Calculated properties

trigonal NbLiO3 was studied in DFT-HSE06, where its static εr equals 35. As measured, it has a static permittivity of 28 (single crystal, 298 K, component along modulating field).
α-BeO was studied in RPBE, where its static εr equals 8. Experiment gives it a static permittivity of 6.5 (ceramic, at 1 MHz).
alpha-KNO3 was studied in DFT-HSE06, where its static εr equals 5. Experiment gives it a static permittivity of 5 (293 K).
cubic MoAg2O4 in Fd-3m was studied in B3LYP, where its static εr equals 13. In experiments on MoAg2O4 (Fd-3m), the static permittivity is 8.08 (ceramic, microwave frequency, sintered at 450 °C).